Computed values

Task: estimate the rev-vdW-DF2 result for the reaction CH3N(CH)CH3* + O* → CH3N(C)CH3* + OH* on W(110) (remark: not checked against measurements).
Answer: reaction energy (each species adsorbed separately) 0.70 eV

Q: What does rev-vdW-DF2//r²SCAN+rVV10 give for the reaction O-H* + Hf(NMe2)4 → O-Hf(NMe2)3* + HNMe2 (Hf(NMe2)4 = tetrakis(dimethylamido)hafnium) at a full inhibitor layer of ethanol (bound by EtOH + OH* → C2H5O* + H2O; 5.4 per nm²), less one molecule per cell, on OH-terminated amorphous Al2O3 (7.2 OH nm⁻²) (1.11 nm² of surface per supercell) (remark: not checked against measurements; one patch of a glass that a learned potential made; the slab has a lower form)?
A: The reaction energy (from the separated reactants to the adsorbed products) is -0.08 eV and the reaction energy (from the separated reactants to the separated products) is 0.35 eV.

Task: estimate the rev-vdW-DF2 result for CH* → C* + H* on Mo(321) (remark: not checked against measurements).
Answer: reaction energy (each species adsorbed separately) -0.18 eV

Task: estimate the r²SCAN+rVV10//rev-vdW-DF2 result for the reaction MoH(Cp)* → MoH* + (Cp)* on Si-terminated tetragonal MoSi2(112) (remark: this method puts whole depositions too far uphill; the surface itself rearranges).
Answer: reaction energy (each species adsorbed separately) 1.61 eV

Q: What does optB88-vdW//rev-vdW-DF2 give for dissociation of adsorbed SiHI2 into SiI2* and H* on Si-terminated t-WSi2(112) (tetragonal) (remark: not checked against measurements; a pose with a barely broken bond is lower)?
A: The reaction energy (each species adsorbed separately) is -0.34 eV.

Q: What does r²SCAN+rVV10//rev-vdW-DF2 give for the elementary step H2O* + O* → 2OH* on RhAl(110) with mixed Al/Rh termination (remark: not checked against measurements)?
A: The reaction energy (each species adsorbed separately) is -0.33 eV.

Task: estimate the optB88-vdW//rev-vdW-DF2 result for the reaction NH* + O* → OH* + N* on N/Ti-terminated TiN(100) (remark: not checked against measurements).
Answer: reaction energy (each species adsorbed separately) 1.12 eV

Q: What does RPBE//rev-vdW-DF2 give for Al(C2H5)F2* → Al(C2H5)F* + F* on Al/Co-terminated CoAl(110) (remark: this method puts whole depositions too far uphill)?
A: The reaction energy (each species adsorbed separately) is 0.60 eV.

Q: What does RPBE//rev-vdW-DF2 give for the Rh(CH2CHCH2)* + O* → Rh(CH2CHCH)* + OH* step on the (211) surface of Rh (remark: this method puts whole depositions too far uphill)?
A: The reaction energy (each species adsorbed separately) is -0.10 eV.

Q: What does rev-vdW-DF2//r²SCAN+rVV10 give for the etch step (*N)ZrF3 + HF(g) → *NH + ZrF4(g) (HF breaking the last Zr-N back bond; once the site has reacted with 2 HF; Zr in place of the reacting Si atom; the site also has a dative bond to *NH2) on β-Si3N4(0001) with 6.0 NH2 and 6.0 NH per nm² (1.50 nm² cell) (remark: not checked against measurements)?
A: The reaction energy (from the separated reactants to the separated products) is 0.17 eV, the reaction energy (from the separated reactants to the adsorbed products, before desorption) is -1.45 eV and the desorption energy of the gaseous product is 1.62 eV.

Task: estimate the rev-vdW-DF2 result for the reaction HCl* → Cl* + H* on Si-terminated C54-TiSi2(111) precovered with 8.8 Si per nm² (slab area 1.36 × 10⁻¹⁴ cm² per cell) (remark: not checked against measurements).
Answer: reaction energy (each species adsorbed separately) -0.95 eV

Q: What does ωB97M-V//r²SCAN+rVV10 with a CCSD(T) cluster correction give for the reaction SiH3* → SiH2* + H* (decomposition of an adsorbed fragment; the group's H moves to a surface C atom that is two bonds from its site) at two neighbouring atoms of a step's edge (C-SiH3 and bare C) on otherwise hydrogen-covered (0001) face of 4H-SiC with bilayer steps (slab model with a 2.62 nm² lateral cell) (remark: not checked against measurements)?
A: The reaction energy is -0.78 eV.

Q: What does optB88-vdW//rev-vdW-DF2 give for the reaction H2O* + O* → 2 OH* on Ru(10-15) (remark: not checked against measurements)?
A: The reaction energy (each species adsorbed separately) is -0.46 eV.

Task: estimate the RPBE//rev-vdW-DF2 result for the reaction Ir(EtCp)* + O* → Ir* + cyclo[C(CH2CH3)(O)CHCHCHCH]* on Ir(111) (remark: this method puts whole depositions too far uphill).
Answer: reaction energy (each species adsorbed separately) 1.66 eV

Task: estimate the HSE06-D3(BJ)//r²SCAN+rVV10 result for the reaction SiH2Cl* + H* → SiH2* + HCl(g) (elimination from an adsorbed fragment; the group's Cl leaves with the other site's H, and its Si atom bonds to that site) at two bonded surface atoms (Si-SiH2Cl and Si-H) on hydrogen-passivated silicon (110) surface outside the reaction site (slab model with a 1.25 nm² lateral cell) (remark: not checked against measurements).
Answer: reaction energy (to the separated products) 2.52 eV, reaction energy (to the adsorbed products, before desorption) 2.29 eV and desorption energy of the gaseous product 0.23 eV

Task: estimate the rev-vdW-DF2 result for Sc(C2H5)Br2* → Sc(C2H4)Br2* + H* on Al/Sc-terminated Al3Sc(111) (remark: this method puts whole depositions too far uphill).
Answer: reaction energy (each species adsorbed separately) 0.08 eV